First-principles data

According to r2SCAN, Cu substituting for Ni at the Σ7 (321)[-111] symmetric tilt grain boundary in CsCl-type NiAl (substituting on the most compressed Ni site, one solute atom per 0.92 nm²) (remark: not checked against measurements) has an E_seg vs. substitutional solute in bulk NiAl (E_seg < 0: segregation favored) of 0.11 eV.